Calculations on zircon-type LuVO4 in I41/amd (-0.5% uniaxial strain along [110]) with HLE16 (remark: doubtful) yield a directionally averaged hole effective mass (harmonic mean) of 5.298 m₀.
With PBEsol, we obtain for V2RhPt in Cmmm a density of states N(E) averaged over approximately E_F ± 0.2 eV of 0.905 states/eV per atom, a ⟨v_F⟩ of 4.051 10⁵ m/s, a VRH shear modulus G of 134.1 GPa, a polycrystalline Young's modulus (Hill) of 343.7 GPa, a Hill-averaged Poisson ratio of 0.282 and an aggregate compressional wave velocity V_P of 6.003 km s⁻¹.
With r2SCAN, we obtain for tetragonal Na2ZnSiTe4 in I-4 an electron effective mass m* of 1.30 m₀.
Calculations on tetragonal Au4MnS4 in I-42m with PBEsol (remark: without LO-TO splitting) yield a top zone-centre optical mode of 269 1/cm.
Calculations on rhombohedral Bi2SSe2 in R3m with r2SCAN+D3(BJ) yield a bulk modulus K of 35 GPa.
Calculations on cubic Gd3In5O12 in Ia-3d with PBEsol yield a Hill-averaged Poisson ratio of 0.327, an aggregate compressional wave velocity V_P of 5.298 km s⁻¹, an aggregate shear-wave velocity V_S of 2.685 km s⁻¹ and a Debye temperature from elastic constants of 373.0 K.
Calculations on tetragonal MgY2 in I4/mmm (ε_biax = +2.25% in the (100) plane) with r2SCAN yield a volume of 30.4 A^3/atom.
With TM, we obtain for Nb4GaTe8 in F-43m a ΔH_f of -0.48 eV/atom.
With OFR2, we obtain for cubic chromium metal in Im-3m (ε_biax = -1% in the (001) plane) a density of states N(E) averaged over approximately E_F ± 0.2 eV of 0.649 states/eV per atom, a ⟨v_F⟩ of 5.529 10⁵ m/s, a strain energy E_s of 4.313 meV/atom and a mean in-plane stress (negative in compression) of -6.331 GPa.
With PBEsol, we obtain for cubic Sr2ScCuO6 in Fm-3m (fixed Sr2ScAuO6 cell) a density of states N(E) averaged over approximately E_F ± 0.2 eV of 0.687 states/eV per atom.
With r2SCAN+rVV10, we obtain for tetragonal Ca2Sc2O5 in P4/mmm an electron effective mass m* of 0.77 m₀.
With MS1, we obtain for monoclinic Hg3ZrSe2Br6 in P21/c (remark: doubtful: it includes the strain energy of another functional's geometry) a ΔH_f of -0.89 eV/atom.